vdW-DF3-opt1 predicts that the orthorhombic GaZn₂NO₂(100) surface in Cmc2₁, orthorhombic (14.4 Å thick film) (remark: doubtful: it includes the strain energy of another functional's geometry) has a surface energy γ of 1.01 J/m^2.

HSE06 gives neutral V_Se (next to 4 Zn) in tetragonal ordered Mg₀.₂Zn₀.₈Se in I-4, tetragonal (30-atom supercell) a calculated widest gap in the density of states around E_F of 2.418 eV and a calculated ε(lowest unoccupied) − ε(highest occupied) of 2.418 eV.

LDA predicts that the tetragonal PtMg₂(101) surface in I4/mcm, tetragonal (14.7 Å thick film) (remark: doubtful: it includes the strain energy of another functional's geometry) has a surface energy γ of 1.31 J/m^2.

PBEsol predicts that O_N (next to 3 Mo and 3 W) in hexagonal CrMo₂WN₄ in P-6m2, hexagonal (1 out of 16) has a substitutional energy of -0.22 eV.

HISS predicts that the (101) surface of K2OsO2Cl4 in I4/mmm (16.3 Å film) has an E_vac − E_CBM of 3.73 eV.

r²SCAN gives tetragonal Pd₂GdO₄ in I4₁/a, tetragonal a DOS near E_F (about ±0.4 eV) of 0.482 states/eV per atom, a spin polarization around the Fermi energy of 3.63 % and a maximum local spin moment of 6.931 Bohr magnetons.

SOGGA predicts that the orthorhombic ZnAg₂F₅(010) surface in Cmcm, orthorhombic (10.8 Å thick film) has a DOS near E_F (about ±0.2 eV) of 0.498 states/eV per atom.

r2SCAN+SOC predicts that the monoclinic IrTi₄Zr(010) surface in C2/m, monoclinic (6.7 Å thick film) has a work function Φ of 4.23 eV.

r2SCAN+D3(BJ) predicts that a neutral Y vacancy in YAlSi in I41md (30-atom cell, from the pure elements) (remark: doubtful: it includes the strain energy of another functional's geometry) has an E_f of 3.76 eV.

r²SCAN predicts that RhNiCuZn in F-43m has a DOS near E_F (about ±0.2 eV) of 1.178 states/eV per atom and an average electron speed at the Fermi level of 2.457 10⁵ m/s.

rMS-RPBEl predicts that neutral V_La (14-fold site) in orthorhombic La₄Mg₃ in Cmmm, orthorhombic (28-atom supercell) has a DOS near E_F (about ±0.4 eV) of 1.298 states/eV per atom.

HSE06 predicts that neutral Liᵢ in trigonal Al₃N₂As in P3m1, trigonal (36-atom supercell, referenced to the pure elements) (remark: doubtful: it includes the strain energy of another functional's geometry) has an E_f of 0.32 eV.

PET-MAD-S 1.6 (machine-learned potential) predicts that HfZrTi2N4 in P4mm has an E_form of -1.93 eV/atom.

HISS predicts that orthorhombic GaY₃Si₃ in Imm2, orthorhombic has a DOS near E_F (about ±0.2 eV) of 0.293 states/eV per atom.

PBEsol predicts that the monoclinic Zr₃Ni₂Ge₄(010) surface in C2/m, monoclinic (6.0 Å thick film) has a work function Φ of 4.38 eV.

HSE03 predicts that Fe2IrAl3 in P4/mmm has a DOS near E_F (about ±0.2 eV) of 0.192 states/eV per atom, a spin polarization around the Fermi energy of -8.46 % and a maximum local spin moment of 2.508 Bohr magnetons.

HSE06 gives the orthorhombic ZnAu₄Ge(010) surface in Fddd, orthorhombic (6.7 Å thick film) a work function Φ of 4.78 eV.

HSE06+D3(BJ) gives an isolated sheet of monoclinic VMoS₄ in Cm, monoclinic (1L) a work function Φ of 6.14 eV.

r²SCAN gives a neutral Y vacancy in YB in Cmcm (36-atom cell) an average outward displacement of the defect's nearest neighbors of 0.006 Å and a displacement d_max of the most displaced host atom of 0.203 Å.

TASK gives Al substituting for Zn in BaMgZn2Ga2 in P-3m1 (1 in 18) a DOS near E_F (about ±0.4 eV) of 0.373 states/eV per atom.

HSE06 gives tetragonal TaFr₂OCl₅ in I4mm, tetragonal a calculated E_g of 4.17 eV.

r²SCAN gives Zr_Ta in cubic ZnFe₄Ta in F-43m, cubic (1 out of 4) a unit cell dimension a of 6.766 Å, an average of the 16 shortest interatomic distances from the doping site of 2.865 Å and a change in cell volume per atom of 1.429 %.

r²SCAN gives the tetragonal Al₅Cu₂Ni₂Co(110) surface in P4mm, tetragonal (6.1 Å thick film) a spin polarization around the Fermi energy of 4.18 % and a maximum local spin moment of 1.218 Bohr magnetons.

PBEsol gives As_Te (site 3 of 7) in triclinic Zn₄Cd₃Te₇ in P1, triclinic (1 out of 14) a calculated widest gap in the density of states around E_F of 0.804 eV and a calculated ε(lowest unoccupied) − ε(highest occupied) of 0.000 eV.